Calculations on the band of the rock of NH2 bonded to Hf (one mode per cell) at the reacting site after the step N-HfCl2(NH2)* + NH3 → N-HfCl(NH2)2* + HCl (earlier: HfCl4 binds at N-H and loses Cl as HCl, then NH3 replaces the grafted group's Cl with NH2, releasing HCl) on (0001)-oriented β-Si3N4 with 6.0 NH2 and 6.0 NH surface species per nm² (simulation cell of 1.5 nm²) with DFT-PBEsol (remark: such values missed their lab check in r2SCAN+rVV10; the product may have lower forms; less sure, as it couples to atoms that were held) yield a harmonic frequency of 632 cm^-1.